First-principles data

With HSE06, we obtain for SmRbSe2 (space group R-3m) a calculated bandgap of 0.00 eV.

With LDA, we obtain for the (010) surface of MgTe (space group Pmmn) (14.0 Å film) a valence band maximum below the vacuum level of 5.89 eV.

With PET-OMat-S (machine-learned potential), we obtain for the (010) surface of K2PbSSe (space group P21/m) (4.3 Å film) a surface energy per unit area of 0.15 J/m².

With PBEsol, we obtain for the (10-10) surface plane of Pt2ScLaGe2 (space group P-3m1) (11.3 Å thin film) a work function φ of 4.73 eV.

With r2SCAN+D3(BJ), we obtain for a nanosheet of TiZrSe2Te2 (space group P2/m) (2-layer stack) a mean density of states in a window of roughly ±0.2 eV centred on E_F of 0.224 states/eV per atom.

With PBEsol, we obtain for the (110) surface plane of CdSiN2 (space group I-42d) (13.5 Å thin film) an electron affinity (EA) of 4.19 eV.

With MACE-MPA-0 (machine-learned potential), we obtain for the (100) surface of TaNbPd (space group P4/nmm) (4.9 Å film) a surface energy per unit area of 2.39 J/m².

With LDA, we obtain for Ta8SbS15 (space group P3m1) a mean density of states in a window of roughly ±0.4 eV centred on E_F of 0.668 states/eV per atom.

Calculations on neutral V_P (site 4 of 4) in AlGa3N2P2 (space group P1) (32-atom supercell, referenced to the pure elements) with PET-MAD-S 1.6 (machine-learned potential) yield an E_f of 2.16 eV.

Calculations on a nanosheet of SrGe2I6 (space group C2/m) (2-layer stack) with vdW-DF2 yield an electron affinity (EA) of 4.08 eV.

Calculations on Hf6NO (space group P-31c) with PBEsol yield a mean density of states in a window of roughly ±0.4 eV centred on E_F of 0.546 states/eV per atom, a G_Hill of 82.13 GPa, a Young's modulus E in the Hill approximation of 210.4 GPa, a second-order elastic constant C11 of 258.6 GPa, a second-order elastic constant C12 of 114.3 GPa and a second-order elastic constant C13 of 105.2 GPa.

With HSE06, we obtain for W_Cr (6-fold site) in Cr3Nb3C (space group Fd-3m) (substitution level 1/12) a substitution energy of -1.00 eV.